First-principles data

B-doped Σ9 (114)[1-10] symmetric tilt grain boundary of fcc Rh, one solute atom per 1.23 nm²
functional: RPBE
remark: the same calculation in r2SCAN missed its lab check
segregation energy from interstitial solution in bulk rhodium to the energetically most favourable site (negative if bound): -0.53 eV

interfacial O in the Rh(111)/N-TiN(111) coincidence interface (N-terminated TiN), one solute atom per 1.00 nm², matched at 16:13 surface cells, rotated by 13.9°, TiN strained by -0.4% and -0.4%
functional: RPBE
remark: not checked against measurements; an idealized interface, with no sites tried inside the TiN
segregation energy from interstitial solution in bulk rhodium to the energetically most favourable site (negative if bound): -1.31 eV

interfacial B at coincident Rh(111)/w-AlN(000-1) (N-terminated), substituting on the most open Rh site, one solute atom per 0.75 nm², matched at 4:3 surface cells, rotated by 30°, AlN strained by -0.1% and -0.1%
functional: r²SCAN
remark: not checked against measurements; an idealized interface, with no sites tried inside the AlN
ΔE_seg from a bulk Rh interstitial site (negative = attractive): -0.13 eV

interfacial B in the Rh(111)/Ta-TaN(0001) coincidence interface (Ta-terminated TaN, WC structure type), one solute atom per 1.00 nm², matched at 16:13 surface cells, rotated by 13.9°, TaN strained by 1.5% and 1.5%
functional: RPBE
remark: not checked against measurements; an idealized interface, with no sites tried inside the TaN
segregation energy from interstitial solution in bulk rhodium to the energetically most favourable site (negative if bound): -0.28 eV